Simulation summary

Q: What does GGA-PBEsol give for FeZn [Pm-3m]?
A: The formation energy per atom is 0.12 eV per atom.

Task: estimate the r²SCAN result for CaNi2As2 [P-3m1].
Answer: formation energy per atom -0.68 eV per atom

Task: estimate the PET-OMAD-S (machine-learned potential) result for SnGeSi4 [P3m1].
Answer: formation energy per atom 0.09 eV per atom

Task: estimate the HSE result for Ba5SrS2Se4 [C2/m].
Answer: formation energy per atom -2.29 eV per atom

Task: estimate the MS-PBEl result for Ta5Pt [C2/m].
Answer: formation energy per atom -0.29 eV per atom

Task: estimate the HSE result for Mo3Au2 [I4/mmm].
Answer: formation energy per atom 0.24 eV per atom

Task: estimate the r2SCAN-L result for CaMg6Y [P-6m2].
Answer: formation energy per atom -0.07 eV per atom

Q: What does rev-vdW-DF2 give for InAg6Al [P4/mmm]?
A: The formation energy per atom is -0.05 eV per atom.

Q: What does DFT-LDA give for CaSb2S3O [Cm]?
A: The formation energy per atom is -1.06 eV per atom.

Q: What does HSE give for BaCoIrO6 [P312]?
A: The formation energy per atom is -1.24 eV per atom.

Q: What does SCAN give for Sn7S2SeTe4 [R3m] (remark: doubtful: it includes the strain energy of another functional's geometry)?
A: The formation energy per atom is -0.28 eV per atom.

Q: What does OFR2 give for La2Ta3NbIr4 [C222]?
A: The formation energy per atom is -0.63 eV per atom.

As measured, SrCO3 (Pnma) has a formation enthalpy of -1220.1 kJ/mol (298 K).
Q: What does r²SCAN give for SrCO3 [C2/m]?
A: The formation energy per atom is -2.44 eV per atom.

Experimentally, WOCl3 (phase not stated) has a formation enthalpy of -694.1 kJ/mol (single crystal).
Task: estimate the r2SCAN+rVV10 result for WOCl3 [Cmcm].
Answer: formation energy per atom -1.32 eV per atom

Task: estimate the rVV10 result for Zr3Se3S2Te [P1].
Answer: formation energy per atom -1.36 eV per atom

Task: estimate the r²SCAN result for K2NaH3F6 [C2/m].
Answer: formation energy per atom -2.40 eV per atom